formula & space group & case & theory & result \\
\hline
Ca3Ga2P4 & C2/c & at 300 K & r2SCAN & phononic part of the thermal conductivity 2.0 W/mK; isotopically pure lattice thermal conductivity 2.1 W/mK; phonon thermal conductivity for a grain size of 100 nm 1.5 W/mK; thermal diffusivity of the lattice 1.2 mm²/s; heat capacity at constant volume (Cv) 1.70 MJ/(m³ K); anharmonic phonon line width in % of frequency (heat-capacity-weighted average) 2.8 \\
TaSe3 & P21/m & - & r2SCAN+rVV10 & mean phonon frequency 159 cm⁻¹; Debye temperature from the mean phonon frequency 305 K; largest phonon band gap 0 cm⁻¹; zero-point energy 29.6 meV atom⁻¹; heat capacity per unit mass at constant volume and 298 K 0.226 kJ/(kg K) \\